## bromine-doped 2H-WSe₂ (P63/mmc) at a doping level of 3.2×10²⁰ atoms/cm³ (1% Se-site substitution), layered bulk, periodic dopants (q = 0), undoped r2SCAN+rVV10 cell, w/o SOC
r²SCAN on r²SCAN+rVV10 geometries results
remark: not checked against measurements
Fermi level above the conduction band edge (undoped host with as many electrons in jellium): 0.100 eV